DFT results

With HISS, we obtain for interstitial hydrogen near the interface between amorphous La2O3 and the underlying amorphous HfO2 (a-HfO2, 3.8 Å from interface 1, 1 O (q = +1) or 2 Hf + 2 La (q = -1) neighbors, EF at a-La2O3 VBM, chemical potential from the H2 molecule) (remark: one site in one model; not checked against measurements) a formation energy (charge 0) of 2.76 eV.
Calculations on near-interface O vacancy in SiO2/Si(110) (2.4 Å deep in amorphous SiO2 measured from interface 1, site bonded to 2 Si atoms, Fermi level at the VBM of Si, O2 molecules as reservoir) with HISS (remark: one site in one model; not checked against measurements) yield a formation energy (charge +1) of 8.05 eV and a formation energy (charge 0) of 5.96 eV.
With optB88-vdW//rev-vdW-DF2, we obtain for N(CH3)2 adsorbed on an aluminum-terminated Al3Ti(110) slab precovered with 8.6 carbon atoms per nm² (supercell area of 1.4 nm²) (remark: the same calculation in rev-vdW-DF2 missed its lab check on clean surfaces; the surface itself rearranges; the layer rearranges into a lower form than its reference; the layer has a lower arrangement that the search missed; may include a further rebuilding of the surface) a formation energy (against CH4(g), NH3(g) and H2(g)) of -0.55 eV and a change in adsorption energy from the clean surface (positive if weaker) of -1.21 eV.
With rev-vdW-DF2, we obtain for the CH3NH–MoSi2(110) adsorption system (tetragonal substrate, molybdenum/silicon surface termination) (remark: this method missed its lab check) a formation energy (against CH4(g), NH3(g) and H2(g)) of 0.05 eV.
Calculations on cyclo[CCCCHCHCH] adsorbed on Si/Ti-terminated Ti5Si3(0001) with rev-vdW-DF2 (remark: this method missed its lab check; the program warned about an electronic state) yield a formation energy (against CH4(g) and H2(g)) of 5.33 eV.
With RPBE//rev-vdW-DF2, we obtain for atomic H adsorbed on Al-terminated θ-CuAl2(001) precovered with 10.9 H per nm² (supercell area of 1.83 nm²) (remark: the same calculation in rev-vdW-DF2 missed its lab check on clean surfaces) a formation energy (against H2(g)) of 0.27 eV.
Calculations on interstitial oxygen near the interface of an Al2O3 layer on As-terminated In0.5Ga0.5As(001) (8.6 Å into the In0.5Ga0.5As from interface 1, the upper As-terminated (001) face of In0.5Ga0.5As against Al2O3, bonded to 1 As + 1 Ga at charge 0, bonded to 2 Ga + 2 In at charge -2, Fermi level at the VBM of In0.5Ga0.5As, against O2 molecules) with DFT-HSE06 (remark: one site in one model; not checked against measurements) yield a formation energy (charge 0) of -1.09 eV.
Calculations on a Si vacancy near the interface of a HfO2/SiO2 bilayer on Si0.75Ge0.25(001) strained to match Si (7.3 Å into the Si0.75Ge0.25 from interface 4, the lower (001) face of Si0.75Ge0.25 against SiO2, at a site bonded to 1 Ge + 3 Si, Fermi level at the VBM of Si0.75Ge0.25, against Si) with DFT-r2SCAN (remark: one site in one model; a nearby site is lower; a lower state of another sort isn't counted; includes a wider rearrangement of the stack; not checked against measurements) yield a formation energy (charge 0) of 3.44 eV.
Calculations on a Si vacancy near the Si2N2O/Si(001) interface (0.9 Å into the Si from interface 2, at a site bonded to 1 N + 1 O + 2 Si, Fermi level at the VBM of Si, against Si) with HISS (remark: one site in one model; includes a wider rearrangement of the stack; not checked against measurements) yield a formation energy (charge -2) of 5.78 eV.
With HSE06+D3(BJ), we obtain for substitutional W on the Hf site near the interface of amorphous HfO2 on monolayer WSe2 (2.7 Å into the amorphous HfO2 from interface 1, at a site bonded to 7 O, Fermi level at the VBM of monolayer WSe2, against bcc W and hcp Hf) (remark: one site in one model; includes a wider rearrangement of the stack; not converged with the cell's size; a hybrid's energy for a metal is a doubtful reference; not checked against measurements) a formation energy (charge -1) of 8.87 eV.
With rev-vdW-DF2, we obtain for SiCl2N(C(CH3)(NCH3))(CH3) on CoSi2(110) with mixed Co–Si termination (remark: this method missed its lab check) a formation energy (against CH4(g), NH3(g), SiH4(g), HCl(g) and H2(g)) of 0.29 eV.
Calculations on Ir(C2H4)2Cp adsorbed on Ir(111) precovered with 5.6 CO per nm² (supercell area of 1.61 nm²) with r²SCAN+rVV10//rev-vdW-DF2 (remark: the same calculation in rev-vdW-DF2 missed its lab check on clean surfaces) yield a formation energy (against Ir(C2H4)2Cp(g)) of -1.24 eV and a change in adsorption energy from the clean surface (positive if weaker) of 0.16 eV.
With r²SCAN+rVV10//rev-vdW-DF2, we obtain for HCOO adsorbed on the (10-15) face of ruthenium with an existing adlayer of 1.8 acac/nm² (1.69 nm² cell, acac: acetylacetonate) (remark: the same calculation in rev-vdW-DF2 missed its lab check on clean surfaces) a formation energy (against H2O(g), CH4(g) and H2(g)) of -0.09 eV.
Calculations on RhCl adsorbed on Al/Rh-terminated RhAl(110) precovered with 4.9 I per nm² (1.01 nm² cell) with optB88-vdW//rev-vdW-DF2 (remark: the same calculation in rev-vdW-DF2 missed its lab check on clean surfaces) yield a formation energy (against Rh(s), HCl(g) and H2(g)) of -0.54 eV and a change in adsorption energy from the clean surface (positive if weaker) of -0.26 eV.
With HISS, we obtain for interstitial O near the interface of Al2O3 on Si(001) (1.9 Å into the Si from interface 2, the lower (001) face of Si against Al2O3, bonded to 2 Si at charge 0, bonded to 2 Si at charge -2, Fermi level at the VBM of Si, against O2 molecules) (remark: one site in one model; not checked against measurements) a formation energy (charge 0) of -3.39 eV.
With optB88-vdW//rev-vdW-DF2, we obtain for atomic H adsorbed on Ni/Si-terminated NiSi(111) precovered with 1.9 (EtCp) per nm² (supercell area of 1.54 nm²) (remark: the same calculation in rev-vdW-DF2 missed its lab check on clean surfaces) a formation energy (against H2(g)) of -0.62 eV.
With optB88-vdW//rev-vdW-DF2, we obtain for Sc(CH3NCH2)(N(CH3)2) adsorbed on Sc/Si-terminated ScSi(010) (axes c < a < b) (remark: the same calculation in rev-vdW-DF2 missed its lab check) a formation energy (against Sc(s), CH4(g), NH3(g) and H2(g)) of 0.65 eV.
Calculations on the Al(CH3)2 adsorbate on the CoAl(110) slab with mixed Al–Co termination and a pre-existing adlayer of 3.3 PF3 units per nm² (supercell area of 0.91 nm²) with r²SCAN+rVV10//rev-vdW-DF2 (remark: the same calculation in rev-vdW-DF2 missed its lab check on clean surfaces; an adsorbed state may be short-lived; the slab's lower magnetic state isn't used) yield a formation energy (against Al(s), CH4(g) and H2(g)) of -0.15 eV and a change in adsorption energy from the clean surface (positive if weaker) of -0.12 eV.
With HISS, we obtain for H_i near the a-Al2O3/bixbyite In2O3(001) interface (2.6 Å into the bixbyite In2O3 from interface 2, bonded to 1 O at charge +1, bonded to 1 Al + 1 In at charge -1, Fermi level at the VBM of bixbyite In2O3, against H2 molecules) (remark: one site in one model; not converged with the cell's size; its depth differs with its charge; not checked against measurements) a formation energy (charge -1) of 4.65 eV.
Calculations on Hf(CH3O)(MeCp)(CH3) adsorbed on Si-terminated HfSi(210) (axes b < c < a) with r²SCAN+rVV10//rev-vdW-DF2 (remark: the same calculation in rev-vdW-DF2 missed its lab check) yield a formation energy (against Hf(s), CH4(g), H2O(g) and H2(g)) of 3.94 eV.
With DFT-r2SCAN, we obtain for H interstitial near the interface of a-Al2O3 and the (-201) face of β-phase Ga2O3 (4.7 Å into the amorphous Al2O3 from interface 1, bonded to 1 O at charge +1, bonded to 2 Al at charge -1, Fermi level at the VBM of β-Ga2O3, against H2 molecules) (remark: one site in one model; not checked against measurements) a formation energy (charge 0) of 2.68 eV and a formation energy (charge -1) of 5.34 eV.
Calculations on near-interface Si_Ga in an a-HfO2/a-InGa3Zn2O8 stack (0.6 Å into the amorphous InGa3Zn2O8 from interface 2, at a site bonded to 4 O, Fermi level at the VBM of amorphous InGa3Zn2O8, against Si and α-Ga) with HISS (remark: one site in one model; a hybrid's energy for a metal is a doubtful reference; not checked against measurements) yield a formation energy (charge +1) of -5.62 eV.
Calculations on interstitial oxygen near the interface between amorphous HfO2 and the underlying amorphous InGaZnO4 (0.8 Å into the amorphous InGaZnO4 from interface 2, bonded to 1 Hf + 1 In + 1 O at charge +1, bonded to 1 Ga + 2 Hf at charge -2, Fermi level at the VBM of amorphous InGaZnO4, against O2 molecules) with DFT-HSE06 (remark: one site in one model; not checked against measurements) yield a formation energy (charge +1) of -1.36 eV and a formation energy (charge 0) of 0.25 eV.
Calculations on Si on Al's site near the interface of amorphous Al2O3 on amorphous SiO2 (0.1 Å into the amorphous Al2O3 from interface 2, at a site bonded to 4 O, Fermi level at the VBM of amorphous Al2O3, against Si and fcc Al) with HISS (remark: one site in one model; a hybrid's energy for a metal is a doubtful reference; not checked against measurements) yield a formation energy (charge +1) of -2.97 eV and a formation energy (charge 0) of 3.46 eV.